Within r2SCAN+rVV10, a neutral missing As atom (site 2 of 5) in In4Ga2PAs5 (Pmm2) (24-atom cell) is found to have a calculated gap between filled and empty levels of 0.000 eV.

Within GAM, N-site Si (site 1 of 8) in ordered Sc0.5In0.5N (R3m) (1 in 24) is found to have a calculated gap between filled and empty levels of 0.000 eV.